{"formula": "LuIn4P5S20", "sg": "C2, #5", "xc": "r²SCAN+rVV10", "remark": "without LO-TO splitting", "top zone-centre optical mode [cm⁻¹]": 598}
{"formula": "CaHgOCl2", "sg": "C2/m", "xc": "r²SCAN+rVV10", "ρ_calc [g/cc]": 4.91, "cohesive energy (E_coh) [eV per atom]": 3.55}
{"formula": "Ba2NiPtO6", "sg": "P-3m1", "xc": "r²SCAN+U", "ρ_calc [g/cc]": 7.25, "decomposition energy (negative if stable) [meV atom⁻¹]": 14}
{"formula": "Rb2CuAuCl6", "sg": "I4/mmm", "xc": "DFT-HSE06", "calculated band-gap energy [eV]": 0.62}